Calculated properties

According to r2SCAN+rVV10, the PdSe₂I₆(101) surface (space group P1̄, #2) has a γ_surf of 0.17 J/m2.

According to PBEsol, the ThNi₅P₂(110) surface (space group Immm, #71) (no spin) has a WF of 3.50 eV.

At the r2SCAN level, cobalt aluminate spinel shows a rigidity modulus of 99 GPa and a Young's modulus of 256 GPa. Experiment gives CoAl2O4 (Fd-3m) a Young's modulus of 285 GPa (ceramic, 298 K, extrapolated to zero porosity).

At the r2SCAN level, CaHfGeO₅ (space group C2/c, #15) shows a cell volume per atom of 13.3 Å³ per atom.

According to r2SCAN, the CaCuBi(310) surface (space group F4̄3m, #216) has a γ_surf of 0.83 J/m2.

At the r2SCAN+U+rVV10 level, CrTcOF5·4H2O (space group P21) shows a ΔHf of -1.70 eV/atom.

At the r2SCAN level, double perovskite Ba₂MnMoO₆ (space group Fm3̄m, #225) shows a net spin moment of 0.00 μB/atom.

At the r2SCAN level, ZrNbGa (space group I4/mmm, #139) shows a maximum phonon frequency ω_max at the Gamma point (no NAC) of 259 cm^-1.